First-principles data

InGaZnO4 (amorphous), In atom (bonded to 6 O; 4.00 Å from the defect) at interstitial H (charge -1; as H on metal; nearest metals In at 1.7 Å, Ga at 1.9 Å, Ga at 2.9 Å, In at 3.4 Å and In at 3.5 Å); LAK on r²SCAN geometries (remark: such values missed their lab check, which had only other elements; a learned potential made the glass; usually not the lowest form at this charge); ¹¹⁵In quadrupolar coupling constant C_Q: -168 MHz